Computed values

According to r2SCAN, MgCN2 (R-3m, no. 166) has a formation energy from the elements of -0.75 eV/atom. Measurements on it find a formation enthalpy of -252.3 kJ/mol.
At the r2SCAN level, Ba5O(AsO4)3 (P6_3/m, no. 176) shows a formation energy from the elements of -2.45 eV/atom.